First-principles data

## Y3AlPo6 (Cmc21), (110)-oriented surface
r2SCAN meta-GGA results
VBM depth below vacuum: 5.1 eV